Simulation summary

rigid-ion Morse (force field) gives TiSiO4 (space group Cc) a shear modulus (Hill average) of 34.41 GPa, a Young's modulus (Hill average) of 93.38 GPa, a highest zone-centre vibration of the computed cell of 1058 cm⁻¹, a Poisson's ratio (Hill average) of 0.357, a longitudinal speed of sound in a polycrystal of 8.934 km/s and a transverse speed of sound in a polycrystal of 4.217 km/s. PET-OMat-S+D3(BJ) (machine-learned potential) gives YSc2InN4 (space group Pmm2) a shear modulus (Hill average) of 119.1 GPa, a Young's modulus (Hill average) of 293.6 GPa, a Poisson's ratio (Hill average) of 0.232, a longitudinal speed of sound in a polycrystal of 7.641 km/s, a transverse speed of sound in a polycrystal of 4.513 km/s and an elastic Debye temperature of 643.0 K. PBE predicts that InGaPSb (space group P3m1) (lattice fixed to that of InGaAsSb) has a shear modulus (Hill average) of 24.57 GPa, a Young's modulus (Hill average) of 60.34 GPa, an elastic constant C11 of 68.90 GPa, an elastic constant C12 of 23.24 GPa, an elastic constant C13 of 14.37 GPa and an elastic constant C33 of 91.64 GPa. PBE gives HfOS (space group P2_13) a shear modulus (Hill average) of 58.17 GPa, a Young's modulus (Hill average) of 153.7 GPa, an elastic constant C11 of 219.2 GPa, an elastic constant C12 of 105.3 GPa and an elastic constant C44 of 58.99 GPa.